Computed values

With PET-OMat-S (machine-learned potential), we obtain for CdAsP (C2) a Voigt–Reuss–Hill shear modulus of 20.28 GPa, a VRH Young's modulus of 51.35 GPa, a ν (Hill average) of 0.266, an aggregate compressional wave velocity VP of 3.615 km s⁻¹, a vt (polycrystal) of 2.042 km s⁻¹ and a Debye temperature derived from elastic moduli of 231.7 K.